First-principles data

oxidation by aqueous HO2⁻ of the Si-Si bond at a (100)-like SiF2-Si edge site of the H-terminated Si10 cage model of silicon, with 3 extra water molecules treated explicitly, 1 mol L⁻¹ etchant, oxidation via a multistep mechanism by ωB97M-V/SMD//B3LYP-D4 (remark: this method missed its lab check; rough, as its top isn't a saddle) => Gibbs free energy barrier at 25 °C (largest rise from the reactants or any preceding minimum) 25.8 kJ mol⁻¹, log10 of the Eyring rate constant per bond (s⁻¹) at 25 °C and 1 M etchant 8.3, Eyring log(k2/M⁻¹ s⁻¹) per bond at 25 °C and infinite dilution 8.3
the aqueous cleavage of the Si-O bond of Si(OH)2-O in the ring Si(OH)2O(Si(OH)2O) (a cluster model of strained SiO2) by F⁻, 3 further explicit waters, etchant at 1 mol/L, associative path by ωB97M-V/SMD//B3LYP-D4 (remark: this method missed its lab check) => Gibbs free energy barrier at 25 °C (largest rise from the reactants or any preceding minimum) 20.2 kJ mol⁻¹, log10 of the Eyring rate constant per bond (s⁻¹) at 25 °C and 1 M etchant 9.3, Eyring log(k2/M⁻¹ s⁻¹) per bond at 25 °C and infinite dilution 9.3
cleavage of the Si–Ge bond by HF in water for the SiH(GeH3)(OH)-GeH3 cluster model of SiGe, 3 added explicit waters, c(etchant) = 1 mol/L, associative path instead of the lowest path located by PBE0-D3(BJ)/SMD//B3LYP-D4 (remark: this method missed its lab check; a structure keeps a stray imaginary mode; ωB97M-V's barriers for Ge and SiGe are far above those from measured etch rates) => Gibbs free energy barrier at 25 °C (largest rise from the reactants or any preceding minimum) 81.1 kJ mol⁻¹
aqueous-phase silicon–nitrogen bond hydrolysis assisted by H2SO4 in silicon nitride modeled as the SiF3-N(SiH3)2 cluster, 1 M pre-complexed etchant, +3 explicit H2O, associative route, alternative to the lowest route found by ωB97M-V/C-PCM//B3LYP-D4 (remark: this method missed its lab check; ωB97M-V's Si-N barriers are far below those from measured etch rates) => Gibbs free energy barrier at 25 °C (largest rise from the reactants or any preceding minimum) 53.9 kJ mol⁻¹
cleavage of the Si–Ge bond by aqueous HF2⁻ in the SiH(GeH3)(OH)-GeH3 cluster model of SiGe, 3 added explicit waters, c(etchant) = 1 mol/L, associative path instead of the lowest path located by ωB97M-V/SMD//B3LYP-D4 (remark: this method missed its lab check; ωB97M-V's barriers for Ge and SiGe are far above those from measured etch rates) => Gibbs free energy barrier at 25 °C (largest rise from the reactants or any preceding minimum) 67.3 kJ mol⁻¹
aqueous cleavage of the Sn-O bond of Sn(OH)3-OZn(OH)(H2O)2 (a cluster model of an oxide of In, Ga, Zn or Sn, such as IGZO or ITO) by H3PO4, 3 additional explicit water molecules, 1 M etchant, pathway in which the metal first binds the incoming group by ωB97M-V/SMD//B3LYP-D4 (remark: this method missed its lab check; the metal has fewer neighbors than in many solids, so may react far more easily than its film; the metal may hold too few waters; ωB97M-V's barriers on metals are below measured ones; forms with a further bridge, which can be much lower, were left out) => maximum Gibbs energy rise from the reactants or any on- or off-path minimum to a later transition state at 25 °C 65.3 kJ mol⁻¹, log10 of the Eyring rate constant per bond (s⁻¹) at 25 °C and 1 M etchant 1.4
aqueous-phase reaction of H2O with SiH2(OH)-SiH2SiH3 (Si cluster model) that breaks the Si-Si bond, +3 explicit H2O, pure H2O, direct, no adduct by PBE0-D3(BJ)/SMD//B3LYP-D4 (remark: this method missed its lab check) => Gibbs free energy barrier at 25 °C (largest rise from the reactants or any preceding minimum) 91.4 kJ mol⁻¹, log₁₀(k_TST/s⁻¹) per bond (pure H₂O, 25 °C) -3.2
the aqueous cleavage of the Ta-N bond of TaO(OH)2-NHTaO(OH)2 (a cluster model of the oxidised surface of a nitride of Ta) by water, 3 further explicit waters, in pure water, hydrolysis by LC-ωPBE-D3(BJ)/SMD//B3LYP-D4 (remark: this method missed its lab check; the metal has fewer neighbors than in many solids, so may react far more easily than its film; the metal may hold too few waters; ωB97M-V's barriers on metals are below measured ones; forms with a further bridge, which can be much lower, were left out) => Gibbs free energy barrier at 25 °C (largest rise from the reactants or any preceding minimum) 47.1 kJ mol⁻¹, log₁₀(k_TST/s⁻¹) per bond (pure H₂O, 25 °C) 4.5
attack of HF in water that breaks the Ge-Ge bond of Ge(SiH3)2(OH)-GeH3 (a model cluster for SiGe), 3 additional explicit H₂O, etchant at 1 mol L⁻¹, alternative pathway (direct, no adduct) rather than the lowest found by PBE0-D3(BJ)/SMD//B3LYP-D4 (remark: this method missed its lab check; ωB97M-V's barriers for Ge and SiGe are far above those from measured etch rates) => Gibbs free energy barrier at 25 °C (largest rise from the reactants or any preceding minimum) 142.4 kJ mol⁻¹
the aqueous cleavage of the Si-O bond of Si(OH)F2-OSiH3 (a cluster model of SiO2) by HF2⁻, no further explicit waters, etchant at 1 mol/L, associative path by LC-ωPBE-D3(BJ)/SMD//B3LYP-D4 (remark: this method missed its lab check; with so few waters the separated reactants lie too high, so the etchant seems too reactive) => Gibbs free energy barrier at 25 °C (largest rise from the reactants or any preceding minimum) 48.9 kJ mol⁻¹, log10 of the Eyring rate constant per bond (s⁻¹) at 25 °C and 1 M etchant 4.2
aqueous cleavage of the Si-H bond of Si(AsH2)(SiH3)(OH)-H (a cluster model of silicon with arsenic) by water, neat H₂O, 3 added explicit H₂O, associative route other than the lowest-lying one located by ωB97M-V/C-PCM//B3LYP-D4 (remark: this method missed its lab check) => Gibbs free energy barrier at 25 °C (largest rise from the reactants or any preceding minimum) 118.2 kJ mol⁻¹
attack of HF(aq) that breaks the Si–N bond of Si(NHSiH3)2(OH)-NHSiH3 (a cluster representing silicon nitride), 3 additional explicit water molecules, 1 M etchant, associative mechanism by ωB97M-V/C-PCM//B3LYP-D4 (remark: this method missed its lab check; ωB97M-V's Si-N barriers are far below those from measured etch rates) => Gibbs free energy barrier at 25 °C (largest rise from the reactants or any preceding minimum) 55.2 kJ mol⁻¹, log10 of the Eyring rate constant per bond (s⁻¹) at 25 °C and 1 M etchant 3.1